First-principles data

formula & symmetry & system & functional & result \\
\hline
CaIn2SiO6 & Cc, No. 9 & under biaxial strain of -1.2% in the (001) plane & PBEsol & strain-induced change in total energy 2.007 meV atom⁻¹; average in-plane normal stress (+ tensile, − compressive) -1.898 GPa \\
SrLaFe2O5 & P4/mmm, No. 123 & - & PBEsol & single-crystal elastic constant C13 74.00 GPa; single-crystal elastic constant C33 180.1 GPa; single-crystal elastic constant C44 61.70 GPa; maximum atom-resolved spin moment 2.825 μB; Poisson's ratio (Hill) 0.266; isotropic aggregate VP 5.944 km/s \\
CS2 & Cmce, No. 64 & under biaxial strain of -2.4% in the (001) plane & r2SCAN+D3(BJ) & median of the energy distribution of optical transitions 4.363 eV; strain-induced change in total energy 0.318 meV atom⁻¹; average in-plane normal stress (+ tensile, − compressive) -0.096 GPa \\
Mn3FePd2Ni6 & Pmm2, No. 25 & - & r2SCAN & near-Fermi-level density of states (DOS, window half-width ≈ 0.4 eV) 0.530 states/eV per atom; DOS spin polarization near EF -39.36 %; maximum atom-resolved spin moment 3.866 μB \\